DFT results

crystal	symmetry	case	method	remark	result
Cd₅S₄Te(112̄0) surface	R3m	slab thickness = 6.3 Å	PBEsol	-	mean distance to the closest neighbouring atom 2.506 angstrom; film thickness (nucleus to nucleus) 5.156 angstrom; minimum atomic pair distance r_min 2.452 angstrom
ilmenite ZnSnO₃(0001) surface	-	slab thickness = 9.5 Å	PBE+D3(BJ)	-	surface formation energy 0.66 J/m2
BaSrScNbO6	P4/nmm	-	LDA	doubtful	hole conductivity effective mass (directional harmonic mean) 1.505 m_0
MgCdSSe(112̄0) surface	P3m1	slab thickness = 4.2 Å	r²SCAN	-	electron affinity (EA) 3.34 eV